1. a single Al adatom on Mo(100): DFT-PBEsol nearest-neighbor Mo distance at the lowest-energy site 2.65 angstrom, adsorption height at the most stable site, measured from the clean surface's topmost atom 1.37 angstrom, Bader partial charge at the energetically preferred site 0.49 e, unsigned Hirshfeld spin moment of the adatom in its ground-state adsorption site 0.00 μ_B